Simulation summary

PBEsol at r2SCAN's lattice run on Si (silicon), complex formed by Bi at a substitutional site and N in an interstitial position, defect charge +2, Cs point symmetry finished: average N–Si bond length (2 bonds of the defect N, 64-site supercell, single k-point) = 1.730 Å
HSE06 at r2SCAN's lattice run on alpha-quartz silica, complex formed by O-site N and Li in an interstitial position, q = +1, point group C1 finished: mean N–Si distance (defect N to 2 Si neighbours) = 1.725 Å
r2SCAN run on Si2N2O (Cmc21), N on O's site next to a vacancy of O, charge +1, Cs symmetry (remark: the structure may be metastable in r2SCAN) finished: mean N–Si distance (defect N to 2 Si neighbours) = 1.609 Å, net integrated spin magnetization = 0 μB
r2SCAN run on 4H-silicon carbide, complex formed by C-site Cl and N in an interstitial position, 4H host, defect with charge 0 and Cs point-group symmetry finished: mean N–Si distance (defect N to 2 Si neighbours) = 1.695 Å, net integrated spin magnetization = 0 μB